α-cristobalite SiO2(101) with 4.9 single silanols per nm², band of the torsion of OH bonded to Si (one mode per cell) at the reacting site before the step O-HfBr3* + H → O-HfBr2* + HBr (earlier: HfBr4 binds at O-H and loses Br as HBr), 1.6 nm² cell; rev-vdW-DF2 (remark: not checked against measurements); integrated IR absorption intensity per cell, polarised along the surface normal: 0.7 km/mol